Simulation summary

bare W(110) surface, Mo(CO)6 adsorbed on a full inhibitor layer of 1-octanethiol (bound by OctSH → C8H17S* + ½ H2; 6.1 per nm²), slab cell with a surface area of 1.48 nm² by transition-state theory on optB88-vdW//r2SCAN+rVV10 (remark: not checked against measurements; with estimated vibrations) -> log10 of the rate coefficient for molecular desorption in s⁻¹ at 150 °C 12.8
amorphous SiO2 film surface with an areal OH density of 4.1/nm², bis(ethylcyclopentadienyl)ruthenium adsorbed on a full inhibitor layer of octylphosphonic acid (bound by OctPO3H2 + OH* → PC8H18O3* + H2O; 4.1 per nm²), slab cell with a surface area of 1.45 nm² by transition-state theory on ωB97M-V//r2SCAN+rVV10 (remark: not checked against measurements; one patch of a glass that a learned potential made; the slab has a lower form; with estimated vibrations) -> log10 of the rate coefficient for molecular desorption in s⁻¹ at 150 °C 10.9, log10 of the rate coefficient for molecular desorption in s⁻¹ at 250 °C 12.4